Calculated properties

At the r²SCAN+rVV10 level, the reaction O-Ti(C5H5)(NMe2)2* + NH3 → O-Ti(C5H5)(NH2)(NMe2)* + HNMe2 (co-reactant's ligand exchange; following O-H* + TiCp(NMe2)3 → O-Ti(C5H5)(NMe2)2* + HNMe2; the grafted Ti is bonded to one O of the surface) on low-cristobalite SiO₂(101) carrying 4.9 single (Q³) SiOH groups per 100 Å² (1.63 nm² supercell) shows an energy of the slab's highest occupied state with respect to vacuum prior to reaction of -5.41 eV, a position of the initial slab's lowest empty electronic state relative to E_vac of -2.15 eV, an energy of the slab's highest occupied state with respect to vacuum after reaction and desorption of any gaseous byproduct of -5.86 eV and a slab LUMO energy relative to vacuum after the reaction step (any gaseous product removed) of -2.51 eV.
According to r²SCAN+rVV10, the etch step (*Ge)(*GeH)2Ge(NH2) + HCl(g) → (*Ge)(*GeH)GeCl(NH2) + *GeH2 (HCl breaking the Ge-Ge chain bond) on (110)-oriented germanium in which every top surface atom carries one H atom (1.36 nm² surface cell) (remark: its k-points omit Γ, so the gap may be too wide) has an energy of the highest occupied state of the initial slab, referenced to vacuum of -5.05 eV and a lowest unoccupied orbital energy of the initial slab on the absolute vacuum scale of -2.93 eV.
According to r²SCAN+rVV10, the etch step (*Ge)2(*GeCl)SiCl + Cl2(g) → (*Ge)(*GeCl)SiCl2 + *GeCl (Cl2 breaking the Si-Ge back bond) on Si0.5Ge0.5(100)-(2×1), with one Cl on each dimer atom (at the Si that starts bonded to Cl at 2.04, Ge at 2.38, Ge at 2.39 and Ge at 2.46 Å, whose 2.39 Å bond breaks, 1.22 nm² cell) (remark: its k-points omit Γ, so the gap may be too wide; one random arrangement of the alloy) has an energy of the highest occupied state of the initial slab, referenced to vacuum of -6.30 eV, a lowest unoccupied orbital energy of the initial slab on the absolute vacuum scale of -4.82 eV, an E_HOMO − E_vac of the slab (after the step, any gaseous product desorbed) of -6.32 eV and a lowest unoccupied energy level of the slab relative to vacuum after the reaction step and removal of any gaseous product of -4.77 eV.
According to r²SCAN+rVV10, the etch step *Zn + *OH + HBr(g) → *Zn-Br + H2O(g) (HBr turning OH into H2O) on hydroxylated wurtzite ZnO(10-10), with 3.0 terminal OH, 3.0 bridging OH and 3.0 H2O per nm² (1.34 nm² surface cell) has an energy of the highest occupied state of the initial slab, referenced to vacuum of -5.85 eV, a lowest unoccupied orbital energy of the initial slab on the absolute vacuum scale of -4.08 eV, an E_HOMO − E_vac of the slab (after the step, any gaseous product desorbed) of -6.21 eV and a lowest unoccupied energy level of the slab relative to vacuum after the reaction step and removal of any gaseous product of -4.43 eV.
According to r²SCAN+rVV10, the etch step I2(g) → I (on a further Si) + I (on a further Si), with the surface's Si-Si parted, and Si-H formed (the first reaction of I2 near the Si-Si back bond of (*Si)3SiI) on (111)-oriented silicon in which every top surface atom carries one H atom (1.15 nm² surface cell) (remark: its k-points omit Γ, so the gap may be too wide) has an energy of the highest occupied state of the initial slab, referenced to vacuum of -5.22 eV and a lowest unoccupied orbital energy of the initial slab on the absolute vacuum scale of -3.80 eV.
At the r²SCAN+rVV10 level, the etch step (*N)2(*NH)SiH + HF(g) + HF(g) → (*N)2(*NH)SiF + HF(g) + H2(g) (HF replacing H, with a second HF as the proton's relay) on β-Si3N4(0001) with 6.0 Si-H and 6.0 NH per nm² (1.50 nm² cell) shows an energy of the highest occupied state of the initial slab, referenced to vacuum of -5.15 eV, a lowest unoccupied orbital energy of the initial slab on the absolute vacuum scale of -0.64 eV and a dipole change Δμ per cell along the outward surface normal (TS minus starting surface) of -0.32 e Å.
At the r²SCAN+rVV10 level, the reaction O-H* + (O)2SiH2* → (O)3SiH* + H2 (later ligand exchange; following O-H* + SiH2Cl2 → O-SiH2Cl* + HCl and then O-H* + O-SiH2Cl* → (O)2SiH2* + HCl; the grafted Si is bonded to two O of the surface) on hydroxylated α-Al₂O₃(0001) surface bearing 15.3 bridging OH per nm² (1.37 nm² supercell) shows an energy of the slab's highest occupied state with respect to vacuum after reaction and desorption of any gaseous byproduct of -6.12 eV, a slab LUMO energy relative to vacuum after the reaction step (any gaseous product removed) of -0.72 eV and a difference in surface-normal dipole per cell, reacted surface without any gaseous product minus the step's starting surface (positive towards the vacuum) of -0.15 e Å.